At the MACE-MPA-0 (machine-learned potential) level, a neutral Si vacancy defect (site 4 of 12) in GeSi₁₂C₃ (#1) (32-atom host supercell, chemical potentials taken from the elemental phases) shows an E_form of 0.26 eV.
According to r2SCAN+rVV10+SOC, a neutral Zn-on-Ge antisite defect (site 1 of 3) in Sr₂Zn₃SnGe₄ (#115) (30-atom host supercell, chemical potentials taken from the elemental phases) (remark: doubtful) has an E_form of 0.34 eV.
At the DFT (r2SCAN) level, a neutral Al vacancy defect (site 3 of 3) in Zr₂CoAl₈ (#123) (33-atom host supercell, chemical potentials taken from the elemental phases) shows an E_form of 2.02 eV.
According to SCAN+rVV10, a neutral Te vacancy defect (site 2 of 4) in Cd₆SSeTe₄ (#8) (24-atom host supercell, chemical potentials taken from the elemental phases) (remark: doubtful: it includes the strain energy of another functional's geometry) has an E_form of 2.59 eV.
According to DFT-PBEsol, the neutral Li interstitial in Ca₅As₄P₄ (#12) (26-atom host supercell, chemical potentials taken from the elemental phases) (remark: doubtful) has an E_form of 0.20 eV.
At the DFT (r2SCAN) level, the neutral Sr self-interstitial in SrLaPSe (#160) (28-atom host supercell, chemical potentials taken from the elemental phases) (remark: doubtful) shows an E_form of 3.04 eV.
According to r2SCAN+rVV10, a neutral Ge vacancy defect (site 3 of 4) in Ge₄Bi₃InTe₁₀ (#6) (36-atom host supercell, chemical potentials taken from the elemental phases) has an E_form of 0.89 eV.
According to DFT-PBEsol, a neutral Hg vacancy defect in NaBaHgSb (#216) (32-atom host supercell, chemical potentials taken from the elemental phases) has an E_form of 0.34 eV.
At the MS-PBEl level, a neutral Al vacancy defect (next to 5 Ni and 3 Ru) in RuNi₂Al₃ (#164) (36-atom host supercell, chemical potentials taken from the elemental phases) (remark: doubtful: it includes the strain energy of another functional's geometry) shows an E_form of 2.84 eV.
At the MACE-MPA-0 (machine-learned potential) level, a neutral O vacancy defect (4-fold site) in KLaTi₂O₆ (#12) (30-atom host supercell, chemical potentials taken from the elemental phases) shows an E_form of 5.69 eV.
At the DFT-PBEsol level, a neutral Co-on-Rh antisite in RhCo2Ni9 (P4/mmm) (48-atom cell, from the pure elements) shows an E_form of -0.07 eV.
According to optPBE-vdW, a neutral Mg-on-Ga antisite defect (8-fold site) in MgRu₄FeGa₂ (#123) (32-atom host supercell, chemical potentials taken from the elemental phases) (remark: not the ground state; doubtful: it includes the strain energy of another functional's geometry) has an E_form of 1.13 eV.
According to DFT-PBEsol, a neutral Cu vacancy defect (site 5 of 6) in Mg₃Cu₈Zn (#8) (36-atom host supercell, chemical potentials taken from the elemental phases) has an E_form of 1.12 eV.
According to hybrid DFT (HSE06), a neutral Ir vacancy defect in Ir₂AuZn₄ (#65) (28-atom host supercell, chemical potentials taken from the elemental phases) (remark: doubtful: it includes the strain energy of another functional's geometry) has an E_form of 1.22 eV.
At the AM05 level, a neutral Li vacancy defect in CsLiI₂ (#129) (64-atom host supercell, chemical potentials taken from the elemental phases) (remark: doubtful: it includes the strain energy of another functional's geometry) shows an E_form of 3.03 eV.
At the DFT (r2SCAN) level, a neutral Br-on-Cl antisite in a sheet of AgBrCl (36-atom cell, from the pure elements) shows an E_form of 0.10 eV.
According to DFT (r2SCAN), a neutral Gd vacancy defect in CsGdTe₄ (#125) (24-atom host supercell, chemical potentials taken from the elemental phases) (remark: doubtful) has an E_form of 5.84 eV.
According to DFT (r2SCAN), a neutral Sb vacancy defect (site 2 of 3) in Ca₂Rh₃CuSb₄ (#115) (30-atom host supercell, chemical potentials taken from the elemental phases) has an E_form of 1.67 eV.
At the DFT (r2SCAN) level, the neutral B interstitial in Ni₆InSn (#187) (24-atom host supercell, chemical potentials taken from the elemental phases) shows an E_form of -0.65 eV.
According to MACE-MPA-0 (machine-learned potential), a neutral Sr vacancy defect in SrPt₃Si₂ (#194) (36-atom host supercell, chemical potentials taken from the elemental phases) has an E_form of 3.28 eV.
According to PET-OMat-S (machine-learned potential), a neutral As vacancy defect in Pt₅TlAs (#123) (28-atom host supercell, chemical potentials taken from the elemental phases) has an E_form of 2.54 eV.
According to GAM, a neutral Ti vacancy (next to 10 Ge) in Ti4GaGe7 (C2) (48-atom cell, from the pure elements) (remark: doubtful: it includes the strain energy of another functional's geometry) has an E_form of 2.87 eV.
At the DFT (r2SCAN) level, a neutral Ga vacancy defect (site 4 of 6) in Ga₆Al₂N₅P₃ (#6) (32-atom host supercell, chemical potentials taken from the elemental phases) (remark: doubtful) shows an E_form of 3.19 eV.
At the DFT-PBEsol level, a neutral Ta vacancy defect in TaMoC₂ (#164) (36-atom host supercell, chemical potentials taken from the elemental phases) shows an E_form of 4.99 eV.